rVV10 run on Pd2AuCu2, (001) surface slab, t_film ≈ 9 Å, surface ∥ parent {110}_tet, Pt replacing the outermost Pd finished: electronic DOS in a window of about ±0.2 eV centered on the Fermi energy = 0.740 states/eV per atom
PBEsol run on Mn2PtNi9 (0001) surface (P-3m1), 12.3 Å thin film finished: electronic DOS in a window of about ±0.2 eV centered on the Fermi energy = 1.225 states/eV per atom, spin polarization P close to the Fermi level = -41.80 %, maximum local spin moment = 3.689 μB
r²SCAN run on YSc3Cu4 (P4/mmm), point defect Ta(Sc) (site 3 of 3), sublattice concentration 1/12 (remark: doubtful: the average over energy may be far from the value at the Fermi level itself, and can even change the other way) finished: electronic DOS in a window of about ±0.4 eV centered on the Fermi energy = 0.705 states/eV per atom
r²SCAN run on CaScPt2Al (I-4m2) finished: length of lattice vector a = 4.188 angstrom, length of lattice vector c = 11.64 angstrom
HSE06 run on Cs2SrCdAs2 (P-4m2), point defect Rb(Cs), sublattice concentration 1/8 finished: theoretical widest DOS gap near the Fermi level EF = 1.194 eV, theoretical energy of the lowest unoccupied state relative to the highest occupied state = 1.194 eV
HSEsol run on Cd2Hg2STe3 (11-20) surface (R3m), 11.2 Å thin film finished: theoretical smallest direct gap = 1.266 eV
r²SCAN run on LiH2N, point defect Ni(Li) in a sheet, 25% Ni doping (remark: doubtful: the cell isn't fully relaxed) finished: valence band maximum below the vacuum level = 4.2 eV
r²SCAN run on Pd3Tl2Se2 (R-3m), point defect P(Se), sublattice concentration 1/8 finished: length of lattice vector a = 5.827 angstrom, length of lattice vector c = 15.03 angstrom, ⟨d⟩ from the doped site to its 3 NNs = 2.286 angstrom, volumetric strain based on volume per atom = -1.021 %